First-principles data

Calculations on Co substituting for Ni (site 3 of 3) in La2Ni3P4 (P-4m2) (1 in 12) with AM05 (remark: doubtful: it includes the strain energy of another functional's geometry) yield an energy of substitution of 0.24 eV. Calculations on S substituting for O in HfZr3O (R-3m) (1 in 7) with r2SCAN yield an energy of substitution of 2.78 eV. With MACE-MPA-0 (machine-learned potential), we obtain for N-site P (P_N) in CaRuBN (P4/nmm) (1 in 8) an energy of substitution of 0.22 eV. With HSE06, we obtain for As-site Ge (Ge_As) in platinum nickel arsenide (Pt5NiAs) (Pmmm) (1 in 4) (remark: doubtful: the run may have ended in a false, metastable or unconverged electronic or spin state) an energy of substitution of -1.13 eV. With PBEsol, we obtain for Ba substituting for Sr in Sr2CaO3 (P-3m1) (1 in 8) an energy of substitution of 0.78 eV. Calculations on Bi-site Sn (Sn_Bi) in a sheet of SiBiTe3 (1 in 6) with PET-OMat-S+D3(BJ) (machine-learned potential) yield an energy of substitution of 0.05 eV. With OFR2, we obtain for As-site Te (Te_As) (site 1 of 3) in ordered GaP0.2As0.6Sb0.2 (R3m) (1 in 12) (remark: doubtful: it includes the strain energy of another functional's geometry) an energy of substitution of 0.83 eV. With PBEsol, we obtain for O-site N (N_O) (site 3 of 6) in barium vanadium oxide (BaV3O8) (P2_1/m) (1 in 32) an energy of substitution of 3.23 eV. With PET-OMat-S (machine-learned potential), we obtain for Eu substituting for Sr in SrCa3Mg (Pm-3m) (1 in 6) an energy of substitution of -0.05 eV. Calculations on C substituting for B in Mg2Rh5AlB2 (P4/mbm) (1 in 8) with r2SCAN yield an energy of substitution of 1.86 eV. With r2SCAN, we obtain for Sb substituting for Cu in chalcopyrite CuGaS2 (I-42d) (1 in 8) an energy of substitution of 3.43 eV. Calculations on Ba-site La (La_Ba) in ordered Ba0.5Sr0.5 (P6_3/mmc) (1 in 18) with PBEsol yield an energy of substitution of 0.62 eV. With PBEsol, we obtain for Ti-site W (W_Ti) (next to 4 Co, 1 Ir and 9 Ti) in Ti-Ir-Co compound Ti4IrCo (P4/mmm) (1 in 16) an energy of substitution of 0.57 eV. With r2SCAN, we obtain for Ge-site Sn (Sn_Ge) (3-fold site) in lanthanum platinum germanide (LaPtGe2) (P2_1/m) (1 in 16) an energy of substitution of 0.32 eV. With HSE06, we obtain for S-site Te (Te_S) in AgPS (Pnma) (1 in 8) an energy of substitution of 0.75 eV. Calculations on Sc-site Ti (Ti_Sc) (site 2 of 3) in Sc-Ir-Sn compound Sc5Ir6Sn (C2/m) (1 in 10) with r2SCAN yield an energy of substitution of 0.47 eV. Calculations on Se-site As (As_Se) (site 1 of 5) in ordered NbMoS1.5Se2.5 (Cm) (1 in 15) with PET-MAD-S 1.6 (machine-learned potential) (remark: doubtful: it includes the strain energy of another functional's geometry) yield an energy of substitution of 1.12 eV. Calculations on Se-site As (As_Se) in Hg3Se2Cl2 (I2_13) (1 in 8) with PBEsol+D3(BJ) (remark: doubtful: it includes the strain energy of another functional's geometry) yield an energy of substitution of 1.92 eV. With PBEsol, we obtain for Nb substituting for Sn in Ba3Sn2O7 (I4/mmm) (1 in 4) an energy of substitution of -2.75 eV. Calculations on Cl substituting for I (3-fold site) in Zr6CI12 (R-3) (1 in 24) with r2SCAN yield an energy of substitution of -0.96 eV. Calculations on F substituting for C in Ti3TaC (C2/m) (1 in 6) with r2SCAN+SOC (remark: doubtful: it includes the strain energy of another functional's geometry) yield an energy of substitution of -1.87 eV. With HSE06, we obtain for S substituting for F (site 2 of 3) in Pd2F5 (P-1) (1 in 20) (remark: doubtful: it includes the strain energy of another functional's geometry) an energy of substitution of 1.71 eV. Calculations on Al-site Si (Si_Al) (5-fold site) in La-Ag-Al compound La2Ag2Al3 (C2/m) (1 in 12) with HSE06 yield an energy of substitution of -0.20 eV. With MACE-MPA-0 (machine-learned potential), we obtain for Ge substituting for Si in SrSiO3 (Pna21) (1 in 8) an energy of substitution of 3.55 eV.